First-principles data

With r2SCAN+rVV10, we obtain for the reaction AsH3(g) → AsH2* + H* (dissociative adsorption; AsH2 goes to the Ga atom and H to the P atom) at two bonded surface atoms (bare Ga and bare P) on clean (110) surface of In0.5Ga0.5P (1.36 nm² surface cell) (remark: not checked against measurements; one random arrangement of the alloy) an adsorption energy before reaction, E(adsorbed) − E(separated) of -0.65 eV and an E(product) − E(separated reactants) of -0.98 eV.
With rev-vdW-DF2//r2SCAN+rVV10, we obtain for the reaction GeH4(g) + H* → GeH3* + H2(g) (exchange with a surface group; the molecule's Ge atom gives one of its own H atoms to the leaving group, and takes the surface's) at a surface Si atom on H-covered Si(111) (1.15 nm² cell) (remark: not checked against measurements) an adsorption energy before reaction, E(adsorbed) − E(separated) of -0.14 eV, a reaction energy with both reactants and products at infinite separation of -0.36 eV, an energy of reaction from isolated reactants to adsorbed products, before any product desorbs of -0.40 eV and an energy needed to release the adsorbed product into the gas phase of 0.04 eV.
Calculations on the reaction H(g) + Cl* → HCl(g) (abstraction by a radical) at a surface Si atom on otherwise hydrogen-covered 4H-SiC(11-20) (neighbouring C capped by H, 1.07 nm² simulation cell) with ωB97M-V//r2SCAN+rVV10 with a CCSD(T) cluster correction (remark: not checked against measurements) yield an adsorption energy before reaction, E(adsorbed) − E(separated) of 0.03 eV, a reaction energy with both reactants and products at infinite separation of 0.34 eV, an energy of reaction from isolated reactants to adsorbed products, before any product desorbs of 0.19 eV and an energy needed to release the adsorbed product into the gas phase of 0.15 eV.
With r2SCAN+rVV10, we obtain for the reaction Si2H6(g) → SiH3* + SiH3* (dissociative adsorption) at the two atoms of one dimer (bare Si and bare Si) on Si(001) 2×1 surface, H-terminated away from the reaction site, with one Sb atom immediately beneath the site (2.36 nm² surface cell) (remark: not checked against measurements) an adsorption energy before reaction, E(adsorbed) − E(separated) of -0.41 eV and an E(product) − E(separated reactants) of -1.72 eV.
Calculations on the reaction O-H* + Hf(NMe2)4 → O-Hf(NMe2)3* + HNMe2 (first ligand exchange) on AlN(10-10) passivated with OH on Al and H on N, one on each top-layer atom (0.93 nm² surface cell) with RPBE//r2SCAN+rVV10 (remark: not checked against measurements) yield an adsorption energy before reaction, E(adsorbed) − E(separated) of 0.99 eV, a reaction energy with both reactants and products at infinite separation of -0.44 eV, an E_rxn at the most stable site found (separated products vs. separated reactants) of -0.29 eV, an energy of reaction from isolated reactants to adsorbed products, before any product desorbs of -0.25 eV and an energy needed to release the adsorbed product into the gas phase of -0.20 eV.
Calculations on the reaction Zr-O-H* + Hf(NMe2)4 → Zr-O-Hf(NMe2)3* + HNMe2 (next cycle's ligand exchange; following O-H* + ZrCl4 → O-ZrCl3* + HCl and then O-ZrCl3* + H2O → O-ZrCl2(OH)* + HCl and then O-ZrCl2(OH)* + H2O → O-ZrCl(OH)2* + HCl and then O-ZrCl(OH)2* + H2O → O-Zr(OH)3* + HCl; the grafted Zr is bonded to one O and one OH of the surface) on hydroxylated (101) surface of α-cristobalite SiO2, 4.9 OH nm⁻², all single silanols (1.63 nm² surface cell) with rev-vdW-DF2//r2SCAN+rVV10 (remark: not checked against measurements) yield an adsorption energy before reaction, E(adsorbed) − E(separated) of -1.71 eV, a reaction energy with both reactants and products at infinite separation of -1.26 eV, an E_rxn at the most stable site found (separated products vs. separated reactants) of -1.53 eV, an energy of reaction from isolated reactants to adsorbed products, before any product desorbs of -2.59 eV and an energy needed to release the adsorbed product into the gas phase of 1.33 eV.
With rev-vdW-DF2//r2SCAN+rVV10, we obtain for the reaction O-H* + SiMe3Cl → O-SiMe3* + HCl (first ligand exchange) on monoclinic HfO2(-111) with hydroxyl coverages of 2.3 OH/nm² (terminal) and 2.3 OH/nm² (bridging) (1.31 nm² surface cell) (remark: not checked against measurements) an adsorption energy before reaction, E(adsorbed) − E(separated) of -0.68 eV, a reaction energy with both reactants and products at infinite separation of -0.26 eV, an energy of reaction from isolated reactants to adsorbed products, before any product desorbs of -0.77 eV and an energy needed to release the adsorbed product into the gas phase of 0.51 eV.
With r2SCAN+rVV10, we obtain for the reaction AlCl3 → AlCl2* + Cl* (dissociative adsorption) on bare Mo(110) (1.12 nm² cell) (remark: not checked against measurements) an adsorption energy before reaction, E(adsorbed) − E(separated) of -2.73 eV.
Calculations on the etch step (*Ge)(*GeH)(*Si)SiH + HF(g) → (*Ge)(*GeH)SiHF + *SiH (HF breaking the Si-Si back bond) on Si0.5Ge0.5(100)-(2×1):H (one H per dimer atom) (initial d(Si–H) = 1.49 Å, d(Si–Si) = 2.36 Å, d(Si–Ge) = 2.40 and 2.45 Å at the reacting Si, 2.36 Å bond cleaved, 1.22 nm² supercell) with HSE06-D3(BJ)//r2SCAN+rVV10 (remark: not checked against measurements; one random arrangement of the alloy) yield an E_ads = E(surface + reactant) − E(surface) − E(reactant) of -0.19 eV and an energy change on forming the product from the separated reactants of -0.44 eV.
With rev-vdW-DF2//r2SCAN+rVV10, we obtain for the reaction O-H* + SiH3(NiPr2) → O-SiH3* + HNiPr2 (first ligand exchange) on Ge(100)-(2×1) with one OH and one H per dimer, all OH on the same side of the dimer row (1.28 nm² surface cell) (remark: not checked against measurements) an adsorption energy before reaction, E(adsorbed) − E(separated) of -0.69 eV, a reaction energy with both reactants and products at infinite separation of -0.66 eV and an E_rxn at the most stable site found (separated products vs. separated reactants) of -0.71 eV.
Calculations on the reaction AsH3(g) → AsH2* + H* (dissociative adsorption; AsH2 goes to the Ga atom and H to the As atom) at two top atoms that surface each other across a trough (bare Ga and bare As) on clean (110) surface of GaAs (1.35 nm² surface cell) with ωB97M-V//r2SCAN+rVV10 (remark: not checked against measurements) yield an adsorption energy before reaction, E(adsorbed) − E(separated) of -0.67 eV and an E(product) − E(separated reactants) of -0.42 eV.
Calculations on the reaction H2O(g) → OH* + H* (dissociative adsorption; OH goes to the Ga atom and H to the N atom) at two bonded surface atoms (bare Ga and bare N) on clean (11-20) surface of GaN (1.14 nm² surface cell) with HSE06-D3(BJ)//r2SCAN+rVV10 (remark: not checked against measurements) yield an adsorption energy before reaction, E(adsorbed) − E(separated) of -1.51 eV and an E(product) − E(separated reactants) of -1.66 eV.
Calculations on the ligand transfer F* + SiHCl(CH3)2 → Cl* + SiHF(CH3)2, which hands Cl to a top Ga atom (originally bonded to 3 F and 2 O) on fluorine-passivated β-Ga2O3(010) with 11.6 fluorine atoms per nm² (1.37 nm² surface cell) with HSE06-D3(BJ)//r2SCAN+rVV10 (remark: not checked against measurements; the surface is metastable, as it has a lower form) yield an E_ads of the reactant prior to reaction (more negative = stronger binding) of -1.06 eV and an energy of reaction from the isolated reactants to the adsorbed products, without desorption of -0.51 eV.
Calculations on the ligand transfer F* + SiCl4 → Cl* + SiFCl3, which hands Cl to the added Al atom (originally bonded to 5 F; already with 2 Cl in place of as many F) on α-AlF3(01-12) carrying one AlF3 adspecies (1.92 nm² surface cell) with ωB97M-V//r2SCAN+rVV10 (remark: not checked against measurements) yield an E_ads of the reactant prior to reaction (more negative = stronger binding) of -0.70 eV.
Calculations on the etch step Cl2(g) → Cl (on 1 O) + Cl (on 1 Ti) (Cl2 breaking its Cl-Cl bond) on bare rutile-phase TiO2(110) slab (1.15 nm² surface cell) with ωB97M-V//r2SCAN+rVV10 (remark: not checked against measurements; sensitive to the slab's thickness) yield an E_ads of the reactant prior to reaction (more negative = stronger binding) of -0.59 eV and an energy of the product relative to the separated reactants of -0.71 eV.
Calculations on the ligand transfer O* + CCl4 → O-CCl3* + Cl*, which hands Cl to a top Mo atom (originally bonded to 6 O) on clean α-MoO3(010) surface (1.29 nm² surface cell) with RPBE//r2SCAN+rVV10 (remark: not checked against measurements; the slab may be too thin) yield an E_ads of the reactant prior to reaction (more negative = stronger binding) of 0.21 eV and an energy of the product relative to the separated reactants of 1.61 eV.
Calculations on the reaction N-Hf(NH2)(NEtMe)2* + NH3 → N-Hf(NH2)2(NEtMe)* + HNEtMe (co-reactant's ligand exchange; following N-H* + Hf(NEtMe)4 → N-Hf(NEtMe)3* + HNEtMe and then N-Hf(NEtMe)3* + NH3 → N-Hf(NH2)(NEtMe)2* + HNEtMe; the grafted Hf is bonded to one NH and one NH2 of the surface) on β-Si3N4(0001) terminated with 6.0 NH2 and 6.0 NH groups per nm² (1.50 nm² surface cell) with HSE06-D3(BJ)//r2SCAN+rVV10 (remark: not checked against measurements) yield an adsorption energy before reaction, E(adsorbed) − E(separated) of -0.60 eV, a reaction energy with both reactants and products at infinite separation of 0.36 eV, an E_rxn at the most stable site found (separated products vs. separated reactants) of 0.22 eV, an energy of reaction from isolated reactants to adsorbed products, before any product desorbs of -0.13 eV and an energy needed to release the adsorbed product into the gas phase of 0.49 eV.
With rev-vdW-DF2//r2SCAN+rVV10, we obtain for the etch step *AlF + HF(g) → *AlF-F + H (on 1 O) (HF splitting its H-F bond) on amorphous Al2O3 with an areal fluorine density of 7.2 atoms/nm² (at a site with one Al that starts bonded to F at 1.78, O at 1.80, O at 1.88, O at 1.88 and O at 1.88 Å, 1.11 nm² cell) (remark: not checked against measurements; one patch of a glass that a learned potential made; one site of one small amorphous model; the surface is metastable, as it has a lower form) an E_ads = E(surface + reactant) − E(surface) − E(reactant) of -0.92 eV.
With rev-vdW-DF2//r2SCAN+rVV10, we obtain for the ligand transfer F* + Hhfac → hfac* + HF, which hands hfac to a top Zr atom (originally bonded to 6 F) on β-ZrF4(100) slab (1.54 nm² surface cell) (remark: not checked against measurements) an E_ads of the reactant prior to reaction (more negative = stronger binding) of -1.01 eV, an energy of the separated products relative to the separated reactants of -0.35 eV, an energy of reaction from the isolated reactants to the adsorbed products, without desorption of -0.75 eV and an energy of the desorbed gaseous product relative to its adsorbed state of 0.40 eV.
Calculations on the reaction O-H* + InCl3 → O-InCl2* + HCl (first ligand exchange) on amorphous InGaZnO4 with 6.9 OH per nm² (1.16 nm² cell) with RPBE//r2SCAN+rVV10 (remark: not checked against measurements; one patch of a glass that a learned potential made) yield an E(pre-reaction complex) − E(surface) − E(gas-phase reactant) of -0.64 eV, an E_rxn (non-interacting reactants to non-interacting products) of 0.07 eV, a ΔE from infinitely separated reactants to infinitely separated products for the best of the sites tested of -0.13 eV, an E(adsorbed products before desorption) − E(separated reactants) of 0.35 eV and an energy change on desorption of the product molecule (adsorbed → gas) of -0.28 eV.